Computed values

SrAu9In2 (space group R-3m, #166) by r²SCAN => plasma frequency ω_p 4.44 eV, v_F,rms 6.73 ×10⁵ m/s, resistivity–mean free path product (ρλ) 18.4 ×10⁻¹⁶ Ω m², smallest principal plasma frequency 4.14 eV, largest principal value of ω_p 5.01 eV, ρλ product along the best axis 15.5 ×10⁻¹⁶ Ω m²
RbAu(SO4)2 (space group P-1) by r²SCAN => elastic tensor component C44 11.6 GPa, elastic tensor component C55 17.2 GPa, elastic tensor component C66 8.8 GPa, elastic tensor component C14 -0.1 GPa, elastic tensor component C15 -3.4 GPa, elastic tensor component C16 1.0 GPa
La3Cu2AmO8 (space group P4mm, #99) by r2SCAN+U => distance between the nearest copper and oxygen atoms 1.99 Å, distance between the nearest americium and oxygen atoms 2.33 Å, distance between the nearest lanthanum and oxygen atoms 2.36 Å
Sr2ScSbO6 (space group I4/m, #87) by r²SCAN => distance between the nearest antimony and oxygen atoms 1.98 Å, distance between the nearest scandium and oxygen atoms 2.08 Å, distance between the nearest strontium and oxygen atoms 2.62 Å
La3Co4Zn2 (space group C2/m, #12) by r²SCAN => average Bader charge of La 1.17 e, average Bader charge of Co -0.66 e, average Bader charge of Zn -0.44 e
HoCuGe (space group P6_3mc, #186) by r²SCAN => colour parameter L* 82, CIELAB a* -3, CIELAB b* 11, chroma C* 11
YNiRhGa2 (space group P4/nmm, #129) by r²SCAN => distance between the nearest nickel and gallium atoms 2.32 Å, distance between the nearest rhodium and gallium atoms 2.47 Å, distance between the nearest yttrium and rhodium atoms 3.13 Å
Sc4SnAsSe2 (space group P2/m, #10) by r²SCAN => plasma frequency ω_p 3.58 eV, v_F,rms 6.03 ×10⁵ m/s, resistivity–mean free path product (ρλ) 23.3 ×10⁻¹⁶ Ω m², smallest principal plasma frequency 3.51 eV, largest principal value of ω_p 3.62 eV, ρλ product along the best axis 22.5 ×10⁻¹⁶ Ω m²